| crystal | space group | functional | formation energy per atom [eV atom⁻¹] |
|---|---|---|---|
| Sc3S (scandium sulfide) | No. 63 | DFT-r2SCAN | -0.99 |